Calculated properties

compound  symmetry  system  theory  valence band maximum below the vacuum level [eV]
BiSeCl  Pnma  (001) slab, 11.2 Å thin film  HSE06@PBE  6.38